When aqueous [WO2F(OH)2(H2O)]⁻ (distorted octahedral, singlet) is calculated with ωB97M-V/SMD//B3LYP-D4 with no outer waters, the Wiberg index W_W–F is 0.42, the smallest Wiberg bond order between W and an oxo ligand is 1.59, the highest Wiberg bond index between tungsten and an oxo oxygen is 1.60, the W–OH Wiberg bond index is 0.71 and the W–O(H2O) WBI is 0.15.